First-principles data

Q: What does DFT-r2SCAN give for Zr$_5$Ti$_3$Mo$_2$Cu$_2$ in P4/mmm, #123?
A: The crystallographic density D$_x$ is 6.97 g/cm^3, the cohesive energy (E$_{coh}$) is 5.18 eV/atom and the DOS at the Fermi level is 1.21 per eV per atom.

Q: What does DFT-r2SCAN give for TiCrGe in P$\bar{6}$2m, #189 (spin-paired calculation)?
A: The crystallographic density D$_x$ is 6.75 g/cm^3, the cohesive energy (E$_{coh}$) is 4.31 eV/atom and the DOS at the Fermi level is 1.297 per eV per atom.